Within r2SCAN+D3(BJ), ordered Ga0.75Al0.25Se (space group No. 186) is found to have a cell length a of 3.752 Å and a unit-cell parameter c of 32.32 Å.
HfPdAu2 (space group Pmmn) was studied in r2SCAN+rVV10, where its calculated band gap equals 0.00 eV.
Within MACE-MPA-0 (machine-learned potential), the TiNbO4(100) surface (space group No. 51) (7.8-Å-thick slab) is found to have an E_surf of 0.45 J m-2.
Within DFT-PBEsol, a N dopant on a C site in ScZrSnC (space group No. 187) (1 out of 8) is found to have a substitution energy of -2.35 eV.